First-principles data

AlAsO$_{4}$ (C222$_{1}$) / DFT (r2SCAN) / density 3.03 g/cm³ / energy above competing phases 12 meV/atom / cohesive energy 5.13 eV/atom; vs experiment: AlAsO4 (alarsite, P3121): density 3.32 g/cm³